At the ωB97M-V//r2SCAN+rVV10 level, the reaction [C4H9S]* + Ru(tmm)(CO)3 → [C4H9S]Ru(tmm)(CO)2* + CO (Ru(tmm)(CO)3 = tricarbonyl(trimethylenemethane)ruthenium) at a full inhibitor layer of butanethiol (bound by BuSH + F* → C4H9S* + HF; 4.2 per nm²), less one molecule per cell, on amorphous HfO₂ with a surface F density of 6.7 nm⁻² (lateral cell area: 1.19 nm²) (remark: not checked against measurements; one patch of a glass that a learned potential made; the slab has a lower form) shows a reaction energy with the products still adsorbed, referenced to the separated reactants of 0.45 eV.

At the optB88-vdW//r2SCAN+rVV10 level, the reaction MoO2Cl2 → MoO2Cl2* (between the inhibitors) at a full inhibitor layer of p-toluidine (bound by toluidine → C7H8N* + ½ H2; 5.6 per nm²), less one molecule per cell, on clean TiN(100) (lateral cell area: 1.78 nm²) (remark: not checked against measurements; the top may be a constrained point on the way into the layer) shows an ETS − E(separated reactants) of 0.91 eV and an activation energy from the adsorbed state of 1.57 eV.